{"compound": "tetragonal Sr2MnO2Cl2", "space_group": "I4/mmm, tetragonal", "system": "uniaxially strained by -1.6% along [001]", "method": "PET-OMat-S (machine-learned potential)", "energy relative to the unstrained cell [meV/atom]": 1.025, "uniaxial stress, positive in tension [GPa]": -1.106}
{"compound": "tetragonal BaNiZnAl2", "space_group": "I4mm, tetragonal", "method": "r2SCAN meta-GGA", "volume [Å³ per atom]": 21.3}
{"compound": "hexagonal Ni2InSn", "space_group": "P6_3/mmc, hexagonal", "method": "LAK", "volume [Å³ per atom]": 16.8}
{"compound": "Ca2GeSe4", "space_group": "Ama2", "method": "r2SCAN meta-GGA", "remark": "without LO-TO splitting", "highest zone-center phonon frequency [cm⁻¹]": 294}
{"compound": "trigonal Sc2HfPt2", "space_group": "P-3m1, trigonal", "method": "DFT (PBEsol)", "lowest optical phonon at the zone centre (negative if imaginary) [cm⁻¹]": 94.01, "resistivity from phonons at 300 K (in the basal plane) [μΩ cm]": 28.31, "resistivity from phonons at 300 K (along c) [μΩ cm]": 49.10, "electron-phonon coupling constant λ": 0.345, "electrons' mean free path at 300 K [nm]": 6.041}
{"compound": "orthorhombic arsenic(III) sulfide", "space_group": "Pnma, orthorhombic", "method": "rVV10", "remark": "without LO-TO splitting", "highest zone-center phonon frequency [cm⁻¹]": 365}
{"compound": "Na3LiSr2O4", "space_group": "Cm", "system": "-1% biaxial strain in the (100) plane", "method": "MACE-MPA-0+D3(BJ) (machine-learned potential)", "volume [Å³ per atom]": 14.4}
{"compound": "trigonal CaSr2As2", "space_group": "P-3m1, trigonal", "method": "DFT (PBEsol)", "remark": "doubtful", "static dielectric constant": 18.9}